Crystal	Space group	Functional	Remark	Result
Dy15SbO24	R3	derived from HSE06, and from the study of self-trapping (r²SCAN, with the carrier's self-interaction removed), with any spin-orbit correction	4f levels left out	calculated band gap, with any spin-orbit shift, less the depth of the self-trapped hole's level 1.68 eV
BaHf2N3	P-3m1	RPA on RPBE's orbitals, for r²SCAN's lowest face	-	surface energy by the RPA 0.90 J/m²
AcAlF6	R-3	r²SCAN	-	net moment 0.0 μB/atom
(131)-oriented AlIr2O6 surface	Pbcn	r²SCAN	-	work function 5.8 eV
Y7Ni22	Fm-3m	r²SCAN	-	shear modulus 66 GPa; Young's modulus 168 GPa
Ce3Nb2Si3	P6_3/mcm	r²SCAN	-	energy of formation -0.5 eV/atom
Ag3Ge5P6	I-43m	r²SCAN+rVV10	-	density 5.28 g/cm³; cohesive energy 3.71 eV/atom
(211)-oriented W3Ru2SiC surface	Fd-3m	r²SCAN	-	surface energy 2.7 J/m2
Ni2Ga3	P-4c2	r²SCAN	-	density 7.84 g/cm³; energy above competing phases 207 meV/atom; cohesive energy 3.78 eV/atom; states at Fermi level 0.43 per eV per atom
Se8S	P3121	r²SCAN	-	energy of formation 0.0 eV/atom
Ti2CdN	C2/m	r²SCAN	-	density 6.49 g/cm³; cohesive energy 4.91 eV/atom; states at Fermi level 0.372 per eV per atom
(0001)-oriented TlErZnS3 surface	R-3m	HSE06, with the vacuum from r²SCAN+rVV10	4f levels left out	ionisation energy by HSE06 at the most stable face 4.20 eV